Task: estimate the r2SCAN+rVV10 result for SiI4-adsorbed hydroxylated α-Al2O3 (0001) surface, 15.3 bridging OH groups/nm² (non-dissociative adsorption, θ = 0.73 nm⁻²) (remark: not checked against measurements).
Answer: adsorption energy (negative if bound) -0.61 eV

Task: estimate the hybrid DFT (HSE06) result for silicon-site yttrium in alpha-quartz silicon dioxide in P3221 (most stable configuration of each charge state) (remark: the supercell may bias an open shell's anisotropy; not checked against measurements).
Answer: slope of the formation energy with tensile biaxial strain in the (001) plane (charge 0) -98 meV/%, slope of the formation energy with tensile strain under uniaxial stress along [100] (charge 0, minimum over orientations) -104 meV/% and slope of the formation energy with tensile strain under uniaxial stress along [100] (charge 0, maximum over orientations) 33 meV/%

Q: What does DFT-PBEsol give for polar orthorhombic (Pca21) Hf0.5Zr0.5O2 with Er on 6.25% of the cation sites and compensating vacancies on 1.56% of the O sites ((111)-oriented film, ε = -2% (biaxial), one Hf15Zr15Er2O63 special quasirandom structure, monodomain, x1 along the long cell axis, x3 along P referenced to fluorite) (remark: not checked against measurements)?
A: The elastic constant C11 is 398 GPa, the elastic constant C22 is 387 GPa, the elastic constant C33 is 378 GPa, the elastic constant C23 is 137 GPa, the elastic constant C13 is 140 GPa and the elastic constant C12 is 174 GPa.

Q: What does DFT (LDA) give for w-GaN:In with In at 33.3% of cation sites ((0001) thin film under +3% biaxial strain, one quasirandom Ga32In16N48 supercell) (remark: the same calculation in HSE06 missed its lab check)?
A: The calculated band gap (counting any defect levels) is 0.9 eV.